{"formula": "CdBe3S3Se", "sg": "Pmm2", "xc": "LDA", "calculated smallest valence-to-conduction band gap at the same k-point [eV]": 2.516}
{"formula": "ZnMgSe2", "sg": "Cm", "case": "Pm order", "xc": "PBEsol", "atomic volume [A^3/atom]": 24.3}
{"formula": "NbSnPtTe6", "sg": "R3", "case": "(0001) plane strained biaxially by +2%, remaining dimensions unchanged", "xc": "r2SCAN+rVV10", "average nearest-neighbour interatomic distance [Å]": 2.759, "minimum first-shell distance around Nb [Å]": 2.776, "maximum distance from Nb to its first-shell neighbors [Å]": 2.824}
{"formula": "Ti2Nb3Ru5", "sg": "P4/mmm", "case": "at a pressure of 10 GPa", "xc": "SOGGA", "electronic DOS in a window of about ±0.2 eV centered on the Fermi energy [states/eV per atom]": 0.859}
{"formula": "MgCuS2", "sg": "P3m1", "xc": "LDA", "elastic constant C13 [GPa]": 61.75, "elastic constant C33 [GPa]": 105.9, "elastic constant C44 [GPa]": 2.23, "Poisson's ratio (Hill)": 0.451}
{"formula": "RuPtRhAl", "sg": "F-43m", "xc": "rVV10", "atomic volume [A^3/atom]": 14.9}
{"formula": "Rh6CuNiAl4", "sg": "I4/mmm", "case": "(001) in-plane biaxial strain of -1.2%", "xc": "PBEsol", "electronic DOS in a window of about ±0.4 eV centered on the Fermi energy [states/eV per atom]": 0.697, "spin polarisation near the Fermi level [%]": -23.49, "maximum local spin moment [μB]": 0.795, "strain energy per atom [meV atom⁻¹]": 3.458, "mean in-plane stress (negative in compression) [GPa]": -3.430}
{"formula": "Nb10Si6C", "sg": "P-31m", "xc": "r2SCAN", "enthalpy of formation [eV/atom]": -0.76}